Calculated properties

| Crystal | Symmetry | System | Method | Remark | Surface energy [J/m²] |
|---|---|---|---|---|---|
| CaIr2B2 | Fddd | (111) surface | DFT-r2SCAN | - | 1.55 |
| orthorhombic NaTaO3 | Pnma, orthorhombic | (100)-oriented surface | DFT-r2SCAN | - | 1.32 |
| P4O3S6 | P21/m | (10-1) surface | r²SCAN+rVV10 | - | 0.15 |
| HfCuSiAs | P4/nmm | (102) surface | r²SCAN+rVV10 | - | 1.61 |
| Cu9Al27SbAs17Se18 | Pmm2, orthorhombic | (100)-oriented surface | DFT-r2SCAN | may be polar | 0.70 |
| TaV2C2 | R-3m, rhombohedral | (01-18)-oriented surface | DFT-r2SCAN | - | 2.32 |
| AcAl12 | I4/mmm, tetragonal | (111)-oriented surface | DFT-r2SCAN | - | 0.94 |
| RbAgHfTe3 | P2_1/m, monoclinic | (11-1)-oriented surface | r²SCAN+rVV10 | - | 0.44 |
| L12 Mg3In | Pm-3m, cubic | (110)-oriented surface | DFT-r2SCAN | - | 0.72 |
| Hf2Ge | I4/mcm, tetragonal | (211)-oriented surface | DFT-r2SCAN | - | 2.07 |
| MgCl6 | C2/m | (112) surface | r²SCAN+rVV10 | - | 0.24 |
| ErZr2Fe9 | R-3m, rhombohedral | (11-20)-oriented surface | DFT-r2SCAN | - | 2.30 |
| La2Pd2Pb | P4/mbm, tetragonal | (110)-oriented surface | DFT-r2SCAN | - | 1.01 |
| CeAu2In | Fm-3m, cubic | (331)-oriented surface | DFT-PBEsol | - | 1.08 |
| Ce4Pd3Sb8 | P-4m2, tetragonal | (103)-oriented surface | DFT-r2SCAN | - | 0.84 |
| Ti3IrN | Cmcm, orthorhombic | (001)-oriented surface | DFT-r2SCAN | - | 2.42 |
| BaCN2 | I4/mcm | (101) surface | DFT-r2SCAN | - | 0.63 |
| CaLaIn | P6_3/mmc, hexagonal | (10-10)-oriented surface | DFT-r2SCAN | - | 0.97 |
| Tl2TiO3 | Pnma, orthorhombic | (110)-oriented surface | DFT-r2SCAN | perhaps lowered by a distortion | 0.23 |
| Mn5Fe | Cmmm, orthorhombic | (001)-oriented surface | DFT-r2SCAN | - | 2.10 |
| KVMoO6 | Pnma, orthorhombic | (101)-oriented surface | DFT-r2SCAN | - | 0.23 |
| LiRhGe4 | I4/mcm, tetragonal | (110)-oriented surface | r²SCAN+rVV10 | - | 0.98 |
| WSe7F48 | R-3, rhombohedral | (01-15)-oriented surface | r²SCAN+rVV10 | - | 0.12 |
| Ca2InN | Cmcm, orthorhombic | (011)-oriented surface | DFT-r2SCAN | - | 0.75 |